Compound	Space group	System	Functional	Result
ScHf5	P-62m	-	the Boltzmann equation for a metal (r²SCAN, scaled by Ziman's formula, with PBEsol's spin-orbit correction)	Ziman resistivity ρ_e-ph at T = 77 K (r²SCAN plus SOC correction, if any) 7.29 μΩ cm
CuGa2AsSe2	I-4m2	-	DD-r²SCANH with spin-orbit coupling	difference between the lowest direct and fundamental band gaps (E_dir − E_g) in DD-r2SCANH 0.00 eV
calcium scandium telluride (CaSc2Te3)	P-3m1, trigonal	(01-12) surface plane	r²SCAN+rVV10	E_vac − E_F 3.01 eV
Zr2ZnN	Cmcm	-	r²SCAN	V/N 15.6 Å³/atom
calcium palladium arsenide (Ca2Pd4As3)	I-4m2, tetragonal	(114) surface plane	r²SCAN	E_vac − E_F 4.25 eV
lithium titanium nitride (LiTi4N5)	C2/m, monoclinic	-	Meep, on r²SCAN	wire-grid extinction ratio (ER) at λ = 365 nm 20.2 dB; pass-axis transmittance of the wire grid at 365 nm 69 %
intermetallic TaGa2(116)	I41/amd, tetragonal	-	r²SCAN	surface energy per unit area 1.11 J m-2
aluminum boride (AlB2)	P6/mmm, hexagonal	-	r²SCAN, for the best-conducting or the mean polarisation	photon energy at which the imaginary part of the interband dielectric function reaches 1 (highest-conductivity polarization or polarization average) 3.80 eV; lowest plasmon energy for the most conductive or the average polarisation 3.10 eV